DFT results

formula & space group & case & method & result \\
\hline
layered LiCrO2 & R-3m & double counting: following, kelvin: 600 & PBEsol+DMFT at 600 K & magnetic-ion character at the poorer band edge in DMFT, set to 0 if gapless or if a wide band determines the gap 80 % \\
YPt₄Al & Cmmm, #65 & - & r²SCAN & atomic volume 17.5 Å3/atom \\
YScCu₂Zn & P4₂/mnm, #136 & - & r²SCAN & calculated band-gap energy 0.00 eV \\
Ba₂CoO₄ & P2₁/c, #14 & - & r²SCAN+U & D_calc 5.56 g/cc; signed distance to the hull of all other phases (positive above) -19 meV/atom \\